Simulation summary

| Crystal | Space group | Functional | VSe2H–VS2H mixing energy (R3m endmembers as reference) [meV/atom] |
|---|---|---|---|
| V2SeS3H2 | Pm | RPA@r2SCAN | 4.2 |